1. monoclinic hafnia, defect pair of Nb at the Hf position and Lu at the Hf position (NbHf–LuHf), spin-1/2 center with charge +1 and roughly C1 symmetry: HSE06 net spin magnetization summed over all Hf sites -0.03 electrons, net spin magnetization summed over all Lu sites 0.00 electrons, net spin magnetization summed over all Nb sites 0.00 electrons, net spin magnetization summed over all O sites 1.04 electrons